DFT results

orthorhombic CsRbInBr5 (space group Pmmm) was studied in HSE06, where its Rb–neighbour distance averaged over the 10 closest atoms equals 3.856 Å.